Computed values

PET-MAD-S 1.6 (machine-learned potential) predicts that HfZnO3 [R3c, #161] has a GH of 82.11 GPa, a Hill-averaged Young's modulus of 213.7 GPa, an elastic tensor component C11 of 315.5 GPa, an elastic tensor component C12 of 146.8 GPa, an elastic tensor component C13 of 116.2 GPa and an elastic tensor component C33 of 243.2 GPa.